DFT results

compound, symmetry, case, method, remark, result
a 3-atom Nb cluster on monolayer WS2, -, "lowest form found, unreacted with the surface", DFT (PBEsol), the same calculation in r2SCAN+rVV10 missed its lab check; the program warned about an electronic state; a cluster changed between flat and heaped in this method, Eb/n relative to isolated gas-phase atoms (positive = bound) 4.79 eV
decomposition of surface-bound (CH3)3CNH2 to surface-bound CH3C(CH2)(CH3)NH2 and H on Ru(0001) with 2.9 coadsorbed PF3 per nm², -, surface cell area 1.02 nm², RPBE//rev-vdW-DF2, any barrier to entering the layer is left out, ETS relative to the gas-phase reactant 0.79 eV
tetragonal SrTiO3, I4/mcm, "Ir on Ti's site, charge +2, spin 3/2, about C1 symmetry, nucleus: Sr with 12 O at 2.66 to 2.83 Å, 3.37 Å from the atom with the most spin", DD-PBE0 on HSE06 geometries, some of the distortion may be the host's own; the isotropic part lacks core polarization, isotropic ⁸⁷Sr hyperfine coupling constant -1.03 MHz; dipolar hyperfine coupling constant T of ⁸⁷Sr (A∥ = a_iso + 2T) -0.18 MHz
monoclinic hafnia, -, "silicon–vacancy defect pair (Si(Hf)–Vac(O)), at the O site with 3 Hf neighbors (average distance 2.08 Å), spin moment 0 μB in the -2 charge state and 1 μB in the -3 charge state, with the -3 charge state in a metastable structure", HSE06 + one-dimensional multiphonon theory, "it has rearranged away from the named sites; one charge is never the lowest (negative U); such values missed their lab check badly, and real capture can be far faster", "direct MPE electron capture cross section at 300 K (initial charge -2) 2.9e-20 cm²; direct MPE electron capture cross section at 150 K (initial charge -2) 1.3e-22 cm²; direct MPE electron capture cross section at 450 K (initial charge -2) 3.2e-19 cm²; electron capture coefficient Cn at 300 K by direct multiphonon capture, initial charge state -2 2.7e-13 cm³/s; Ea of the electron capture cross section around 300 K, defect initially in charge state -2 0.17 eV"